First-principles data

Calculations on a P–Sb defect pair (PGe–SbSi) in zinc-blende Si₀.₅Ge₀.₅ (an ordered alloy, charge +1, spin 1/2, about C3v symmetry, nucleus: Ge with 3 Si at 2.38 to 2.39 Å and 1 Sb at 2.61 Å, 4.43 Å from the atom with the most spin, mean of 3 alike) with hybrid DFT (HSE06) (remark: the isotropic part lacks core polarization) yield a ⁷³Ge A-tensor principal component with the smallest absolute value of -0.52 MHz, a germanium-73 hyperfine tensor eigenvalue with the middle absolute value of -0.81 MHz and a largest-magnitude principal value of the ⁷³Ge hyperfine tensor of -5.85 MHz.
With hybrid DFT (HSE06), we obtain for Mn at a substitutional site (MnGe) in diamond-cubic Ge (Fd3̄m, #227) (at the measured lattice, charge -1, spin 2, about Cs symmetry, nucleus: Ge with 4 Ge at 2.43 to 2.45 Å, 4.04 Å from the atom with the most spin) (remark: the isotropic part lacks core polarization) a ⁷³Ge A-tensor principal component with the smallest absolute value of -3.40 MHz, a germanium-73 hyperfine tensor eigenvalue with the middle absolute value of -3.62 MHz and a largest-magnitude principal value of the ⁷³Ge hyperfine tensor of -4.00 MHz.